Computed values

Crystal  System  Theory  Remark  Initial-state O 1s binding-energy shift (relative to its element's mean in the defect-free film) [eV]  Initial-state O 1s binding-energy shift (relative to the same atom without the defect) [eV]
amorphous InGaZnO4 (cooled at 3 K/ps)  O atom (neighbours Ga at 1.89 Å (which has 4 O), In at 2.09 Å (6 O), Zn at 2.18 Å (3 O), In at 2.18 Å (6 O); 2.99 Å from the defect) at interstitial H (charge -1; as H on metal; nearest metals Zn at 1.5 Å, Ga at 2.5 Å, Ga at 2.7 Å, In at 2.9 Å and Ga at 3.0 Å)  DFT-r2SCAN  not checked against measurements; a learned potential made the glass; usually not the lowest form at this charge; includes a lasting rearrangement of the glass; without the cell's charged background, about 0.2 eV higher per unit of positive charge; with the core hole its sign may differ  0.53  0.50